First-principles data

## aluminum nitride AlN, gold substitutional on aluminum, charge -1, spin 1/2, about C3v symmetry, nucleus: Al with 4 N at 1.89 to 1.91 Å, 4.96 Å from the atom with the most spin
r2SCAN on HSE06 geometries results
remark: the isotropic part lacks core polarization
isotropic hyperfine parameter a for ²⁷Al: 13.7 MHz
²⁷Al anisotropic hyperfine constant b (A∥ = a + 2b): 1.61 MHz

## alpha-Al<sub>2</sub>O<sub>3</sub>, niobium substitutional on aluminum, charge 0, spin 1, about C3 symmetry, nucleus: Al with 6 O at 1.84 to 1.98 Å, 3.57 Å from the atom with the most spin, mean of 3 alike
HSE06 results
remark: the isotropic part lacks core polarization
isotropic hyperfine parameter a for ²⁷Al: 7.93 MHz
²⁷Al anisotropic hyperfine constant b (A∥ = a + 2b): 0.69 MHz